Task: estimate the spin-polarised G0W0 from r2SCAN (with PBEsol+U's spin-orbit coupling added) result for MnNbO3 [P-1] (start: r²SCAN).
Answer: spin–orbit-corrected G₀W₀(r²SCAN) bandgap 1.63 eV, exchange splitting of the conduction band edge from G0W0 on top of r2SCAN including spin-orbit coupling 0.00 eV and spin-orbit-corrected offset of the lowest empty d level above E_C in single-shot GW starting from r2SCAN 0.00 eV